Calculated properties

bixbyite In2O3, selenium substituting for oxygen, charge state +4, Se relaxed off-center, resembling an interstitial–vacancy pair by r2SCAN -> Se–O distance for the 2 nearest O atoms among the neighbors of Se and of its initial site 1.78 Å, longitudinal force constant between Se and each of the 2 nearest O atoms neighboring it or its starting site 18.8 eV/Å², d(Se–In) for the nearest In atom among the neighbours of Se and of its original site 2.66 Å, radial force constant for the shortest Se–In contact (counting In atoms neighbouring Se or its unrelaxed site) 5.7 eV/Å², Se–In distance for the 2nd nearest In atom among the neighbors of Se and of its initial site 3.04 Å, spring constant for stretching between selenium and the 2nd closest indium atom adjacent to it or to its initial position 1.8 eV/Å²